{"formula": "substitutional nitrogen (N_O) near the interface in an amorphous SiO₂-on-InGaZnO₄ stack, both layers amorphous", "case": "1.3 Å into the amorphous InGaZnO4 from interface 1", "xc": "HISS", "remark": "one site in one model; a metastable level in HSE06; includes a wider rearrangement of the stack; an unsure charge correction; its depth differs with its charge; the same calculation in HSE06 missed its lab check", "ε(+7/+6) − E_VBM, a-InGaZnO₄ [eV]": 2.17, "ε(+4/+3) − E_VBM, a-InGaZnO₄ [eV]": 2.07}